First-principles data

SnGeSSe₃, two-dimensional (2D) nanosheet by PBEsol => ΔE_mix vs. isostructural 2D Sn₂SSe₃ and 2D Ge₂SSe₃ 14.23 meV/atom
SnGe₃S₂Se₆, two-dimensional (2D) nanosheet by PBE (remark: doubtful: it includes the strain energy of another functional's geometry) => ΔE_mix vs. isostructural 2D Sn₂SSe₃ and 2D Ge₂SSe₃ 12.17 meV/atom